| Formula | Symmetry | Case | Functional | Remark | Result |
|---|---|---|---|---|---|
| amorphous SiO2 with 4.1 OH groups/nm² | - | Br atom (in Br2Hf; bonded to Hf; one of 2 alike) of the adsorbed product of the step O-H* + O-HfBr3* → (O)2HfBr2* + HBr (earlier: HfBr4 binds at O-H and loses Br as HBr), coverage 0.69 × 10¹⁴ cm⁻² | r²SCAN on r²SCAN+rVV10 geometries | one small patch, and a learned potential made the glass; the surface is metastable, as it has a lower form; the product may have lower forms | ground-state QTAIM charge of Br -0.58 e; net Bader charge of the core-ionized bromine atom, core-hole charge included 0.15 e; Bader electron gain ΔN of the adsorbate in response to core ionization (overestimates the transferred charge) 0.17; peak-to-peak variation of the initial-state bromine 3d5/2 shift among like atoms 0.15 eV |
| CdTe (cadmium telluride) | No. 216 | Br_Te at the (111) intrinsic stacking fault, defect charge of +1 | r²SCAN | - | Bader charge of Br at the site nearest the fault plane -0.62 e; nearest-neighbor distance of Br on the site nearest the fault plane 2.99 Å; Bader charge on Br in the bulk-like region far from the fault -0.62 e; Br nearest-neighbour distance far from the fault plane 2.984 Å |
| hydroxylated α-Al2O3(0001) (15.3 bridging OH/nm²) | - | Br atom (bonded to Hf; accepting 2 H bonds from O; one of 4 alike) of intact adsorbed HfBr4, coverage 0.73 × 10¹⁴ cm⁻² | r²SCAN on r²SCAN+rVV10 geometries | - | ground-state QTAIM charge of Br -0.63 e; net Bader charge of the core-ionized bromine atom, core-hole charge included 0.07 e; Bader electron gain ΔN of the adsorbate in response to core ionization (overestimates the transferred charge) 0.17; peak-to-peak variation of the initial-state bromine 3d5/2 shift among like atoms 0.13 eV |
| Rh (rhodium) | No. 225 | Br(i) defect, Br at its preferred site, with 6 Rh in its coordination shell | r²SCAN | - | partial charge on bromine from Bader analysis -0.02 e; bromine atomic volume V from Bader partitioning 12.2 Å³ |
| β-Si3N4(0001) with 6.0 NH2 and 6.0 NH per nm² | - | Br atom (bonded to Br) of intact adsorbed Br2, coverage 0.67 per nm² | r²SCAN on r²SCAN+rVV10 geometries | less sure, as electrons probably drifted into a level that the hole pulls down | net Bader charge of the core-ionized bromine atom, core-hole charge included 0.18 e; Bader electron gain ΔN of the adsorbate in response to core ionization (overestimates the transferred charge) 0.44 |
| bare (100) face of TiN | - | Br atom (bonded to Ti of the surface) of reacted HBr (split into Br (on Ti) and H (on Ti)), coverage 0.86 × 10¹⁴ cm⁻² | r²SCAN on r²SCAN+rVV10 geometries | other products may be lower | ground-state QTAIM charge of Br -0.68 e; net Bader charge of the core-ionized bromine atom, core-hole charge included 0.00 e; Bader electron gain ΔN of the adsorbate in response to core ionization (overestimates the transferred charge) 0.33 |
| Ru(0001), with a quarter layer of O in hcp hollows (2×2) | - | Br atom (bonded to Hf, and to 3 Ru of the surface; one of 2 alike) of intact adsorbed HfBr4, coverage 0.99 per nm² | r²SCAN on r²SCAN+rVV10 geometries | partly dissociated, with a bond stretched by over 18%; a bond of the surface opens | ground-state QTAIM charge of Br -0.41 e; net Bader charge of the core-ionized bromine atom, core-hole charge included 0.03 e; Bader electron gain ΔN of the adsorbate in response to core ionization (overestimates the transferred charge) 0.65 |
| bare (110) face of RuAl | - | Br atom (in Br3Ti; bonded to Ti, and to Ru of the surface; one of 3 alike) of reacted TiBr4 (split into Br3Ti (on Al and Ru) and Br (on Ru)), coverage 1.00 × 10¹⁴ cm⁻² | r²SCAN on r²SCAN+rVV10 geometries | other products may be lower | ground-state QTAIM charge of Br -0.54 e; net Bader charge of the core-ionized bromine atom, core-hole charge included -0.01 e; Bader electron gain ΔN of the adsorbate in response to core ionization (overestimates the transferred charge) 0.66; peak-to-peak variation of the initial-state bromine 3d5/2 shift among like atoms 0.30 eV |
| hydroxyl-covered monoclinic HfO2(-111) with OH densities of 2.3 nm⁻² (terminal) and 2.3 nm⁻² (bridging) | - | Br atom (in Br3Hf; bonded to Hf) of the adsorbed product of the step O-H* + HfBr4 → O-HfBr3* + HBr, coverage 0.76 × 10¹⁴ cm⁻² | r²SCAN on r²SCAN+rVV10 geometries | the product may have lower forms | ground-state QTAIM charge of Br -0.61 e; net Bader charge of the core-ionized bromine atom, core-hole charge included 0.12 e; Bader electron gain ΔN of the adsorbate in response to core ionization (overestimates the transferred charge) 0.22 |
| gaseous tin tetrabromide (SnBr4) | - | Br atom (bonded to Sn; one of 4 alike), one molecule in free space | r²SCAN on r²SCAN+rVV10 geometries | - | ground-state QTAIM charge of Br -0.43 e; net Bader charge of the core-ionized bromine atom, core-hole charge included 0.19 e |
| hydrogen-passivated Si(100)-2×1 surface with a single H on every dimer atom | - | Br atom (bonded to Si of the surface; one of 2 alike) of reacted Br2 (split into 2 × Br (on Si)), coverage 0.85 × 10¹⁴ cm⁻² | r²SCAN on r²SCAN+rVV10 geometries | other products may be lower | ground-state QTAIM charge of Br -0.68 e; net Bader charge of the core-ionized bromine atom, core-hole charge included 0.03 e; Bader electron gain ΔN of the adsorbate in response to core ionization (overestimates the transferred charge) 0.26 |
| clean W(110) surface | - | Br atom (bonded to Hf, and to W of the surface; one of 2 alike) of intact adsorbed HfBr4, coverage 0.88 × 10¹⁴ cm⁻² | r²SCAN on r²SCAN+rVV10 geometries | at best metastable, as a reacted form is lower | ground-state QTAIM charge of Br -0.61 e; net Bader charge of the core-ionized bromine atom, core-hole charge included -0.04 e; Bader electron gain ΔN of the adsorbate in response to core ionization (overestimates the transferred charge) 0.64 |